First-principles data

crystal & symmetry & system & functional & result \\
\hline
Mo$_{2}$ZrO$_{8}$ & P$\bar{3}$m1 & - & HSE06 hybrid DFT & theoretical min. direct gap 4.68 eV \\
Sc$_{4}$SiN$_{3}$ & P6$_{3}$/mmc & (10$\bar{1}$2) facet & r2SCAN meta-GGA & work function φ 3.11 eV \\